Computed values

compound & symmetry & case & theory & remark & isotropic ⁴⁷Ti hyperfine coupling a [MHz] & axial ⁴⁷Ti hyperfine coupling b (A∥ = a + 2b) [MHz] \\
\hline
rutile TiO2 & P42/mnm & Co on Ti's site, charge +2, spin 3/2, about Cs symmetry, nucleus: Ti with 6 O at 1.82 to 2.17 Å, 2.17 Å from the atom with the most spin & PBEsol on HSE06 geometries & hardly checked against measurements for such a metal; a lower, rearranged state exists & 1.07 & -0.07 \\